The (010) surface of TiRu6Al5 (Cmmm) (12.7 Å film) was studied in r2SCAN+SOC, where its work function φ equals 4.73 eV.